DFT results

We ran HSE06 ΔSCF on r²SCAN+rVV10 geometries on a C atom (in C7H5CoO2; bonded to O and Co) of reacted CoCp(CO)2 (inserted into a surface Si-O bond) on dried amorphous SiO2, with strained, exposed Si and 1.4 free OH per nm² (coverage 0.69 per nm²) (remark: not checked against measurements; one small patch, and a learned potential made the glass; the surface is metastable, as it has a lower form; other products may be lower; less sure, as electrons probably drifted into a level that the hole pulls down) and found that its core-level C 1s binding-energy shift (relative to C bonded to O and Co in gaseous CoCp(CO)2) is 0.73 eV.